First-principles data

compound, case, method, remark, ΔE_seg(Ti) referenced to the slab centre (favourable if < 0) [eV per Ti]
freestanding (001)-oriented monoclinic ZrO2 (P21/c) thin film with a thickness of 6 cation layers, "2×1 cell with bare faces: 1 Ti substituted for Zr, 54 Å² cell, dopant layer = outermost cation layer", r2SCAN+rVV10, this method missed its lab check, -0.855